DFT results

Formula & Space group & System & Functional & Result \\
\hline
Co3NiRu2Ta2 & C2/m, No. 12 & - & PET-OMat-S (machine-learned potential) & bulk modulus B 231 GPa \\
Al4SiC4 & P63mc, No. 186 & +2% uniaxial strain along [1-100] & DFT (r2SCAN) & E(ε) − E(0) 4.615 meV/atom; stress along the uniaxial loading direction (positive for tension) 6.540 GPa \\